An O atom (neighbours Ga at 1.83 Å (which has 4 O), Zn at 1.90 Å (3 O), In at 2.10 Å (5 O); 2.88 Å from the defect) at an O vacancy (charge +2; the missing O was bonded to 2 Ga and 1 Zn; nearest metals Ga at 2.5 Å, Ga at 2.9 Å, Zn at 3.0 Å, Ga at 3.6 Å and In at 3.8 Å) in InGaZnO<sub>4</sub> (amorphous, low density, 4.75 g/cm³) was studied in r²SCAN (remark: such values missed their lab check; a learned potential made the glass), where its quadrupole coupling C_Q of ¹⁷O equals 6.11 MHz and its field-gradient asymmetry η equals 0.52.